Q: What does r²SCAN+rVV10 give for monoclinic BiSc₂Se₃I₃ (space group P2₁/m, #11)?
A: The magnetic moment per atom is 0.0 μB per atom.

Q: What does r²SCAN+rVV10 give for tetragonal KAuS₂ (space group P4/mbm, #127)?
A: The ρ_calc is 5.19 g/cm^3 and the E_coh is 3.41 eV per atom.

Q: What does r2SCAN meta-GGA give for LuNiAlSi2 (space group I-4m2)?
A: The K0 is 128 GPa.

Task: estimate the r²SCAN+rVV10 result for tetragonal LiTaO₂F₂ (space group P4/nmm, #129).
Answer: K0 83 GPa

Task: estimate the DFT (PBEsol) result for Li3Sc3Nb2C4 (space group P-3m1).
Answer: ρ_calc 3.51 g/cm^3 and density of states at the Fermi energy 0.40 per eV per atom

Task: estimate the r²SCAN+rVV10 result for WSI (space group F-43m).
Answer: average volume per atom 23 Å³/atom

Task: estimate the HSE06 hybrid DFT result for tetragonal RbReO₄ (space group I4₁/amd, #141).
Answer: computed VBM–CBM gap 5.9 eV

Q: What does r²SCAN+U+rVV10 give for hexagonal Rb₃CoO₃I (space group P6₃/m, #176) (remark: the magnetic order is undecided)?
A: The maximum magnetic moment on an individual atom is 1.00 μ_B, the magnetic polarization J is 0.06 T and the energy advantage of parallel spin alignment over the best alternative arrangement is 0.0 meV per magnetic atom.

Q: What does DFT (PBE) give for rhombohedral Nb₂Fe₄Co₇ (space group R3̄m, #166)?
A: The magnetic moment per atom is 1.3 μB per atom.

Q: What does DFT (PBE) give for hexagonal NaAu₃Si₂ (space group P6/mmm, #191)?
A: The ρ_calc is 9.17 g/cm^3, the decomposition energy (negative if stable) is 160 meV/atom, the E_coh is 3.30 eV per atom and the density of states at the Fermi energy is 0.40 per eV per atom.

Task: estimate the a test of r²SCAN's magnetic order (no splitting calculated) result for tetragonal Ag₂MgO₃ (space group I4̄m2, #119).
Answer: HSE06-calculated average altermagnetic (AM) splitting of opposite-spin bands 0.000 eV

Task: estimate the r2SCAN meta-GGA result for tetragonal VFeCo₂ (space group P4/mmm, #123).
Answer: ρ_calc 7.95 g/cm^3, decomposition energy (negative if stable) 16 meV/atom, E_coh 4.87 eV per atom and density of states at the Fermi energy 0.41 per eV per atom